Simulation summary

crystal  symmetry  theory  remark  enthalpy of mixing ΔH_mix from the Pm3̄m end members RuAl and RuSn [meV per atom]
Ru₄Al₃Sn  Im3̄m  WC  doubtful: it includes the strain energy of another functional's geometry  7.192